Calculated properties

1. WTcIr2 (Pmm2, orthorhombic), compare: structure: DFT-LDA calculated band gap in LDA 0.00 eV
2. ZnAl2SiSe2 (I-4m2, tetragonal): r2SCAN+rVV10 magnetic moment 0.00 μB/atom
3. Li5Cu2Si2 (P-3m1, trigonal): r2SCAN meta-GGA density 3.01 g/cm³, energy above competing phases -19 meV/atom, cohesive energy 3.06 eV/atom, states at Fermi level 0.13 per eV per atom
4. Li2MgS2 (P-3m1, trigonal), temperature: 300, bands: hse06, carriers: holes, doping: 19: strained cells' stresses (r2SCAN) longitudinal modulus, as AMSET was given it 107 GPa